DFT results

FeB₂ [P6/mmm, hexagonal] | PET-OMat-S (machine-learned potential) | minimum optical phonon frequency ω_min at the Γ point (imaginary modes negative) 181.7 cm⁻¹
Li2UTe3 [C2/m] | HSE06 (remark: doubtful: it includes the strain energy of another functional's geometry) | E_form -1.19 eV per atom
ordered Mg₀.₂Cd₀.₈S₀.₈Te₀.₂ [R3m, rhombohedral], -1.2% [0001] uniaxial strain | PBEsol | total energy per atom referenced to zero strain 0.709 meV atom⁻¹ | uniaxial stress (tension positive) -0.716 GPa
Y₃PS₂ [C2/m, monoclinic], Immm ordered phase | vdW-DF2 | density of states within about 0.4 eV of the Fermi energy 0.387 states/eV per atom
ordered HgS₀.₄Se₀.₄Te₀.₂ [C2/m, monoclinic] | r2SCAN+SOC | density of states within about 0.2 eV of the Fermi energy 0.318 states/eV per atom
Ca4Ni4Ga [C2/m] | PBEsol+DMFT | largest screened d-shell local moment in the paramagnetic phase 0.066 μ_B | maximum instantaneous local moment of a d shell 0.938 μ_B | quasiparticle mass enhancement 1.222
HgMn₆Te₇ [I4̄m2, tetragonal] | MACE-MPA-0 (machine-learned potential) | average volume per atom 33.6 Å³ per atom
AgMnTe₂ [Cm, monoclinic] | LDA | density of states within about 0.4 eV of the Fermi energy 0.488 states/eV per atom | largest single-site spin moment (m_max) 3.915 μ_B
Ag₂CoSiTe₄ [I4̄, tetragonal] | PBEsol+SOC (remark: not the ground state) | total magnetic moment per atom 0.36 μB per atom
C₈H₅ClN₄ [P1̄, triclinic], (001) plane strained biaxially by +1%, remaining dimensions unchanged | rVV10 | me* 2.13 m0
Ta₂VO₆ [P4₂/mnm, tetragonal], (001)-plane biaxial strain: +2% | EV93 (remark: not the ground state) | theoretical electronic band gap 0.24 eV
CuAlSTe [I2₁2₁2₁, orthorhombic] | r²SCAN | me* 0.25 m0
ScHf₂NbC₄ [P2/m, monoclinic] | PET-OMAD-S (machine-learned potential) | average volume per atom 11.9 Å³ per atom
C5H4N2S2 [P21/m] | HSE12s | me* 1.34 m0
C7H8N4Te [P21] | rVV10 | G_Hill 3.44 GPa | E_VRH 9.05 GPa | ν (Hill average) 0.315
SrMgSi4 [P6/mmm] | LDA | density of states within about 0.2 eV of the Fermi energy 0.463 states/eV per atom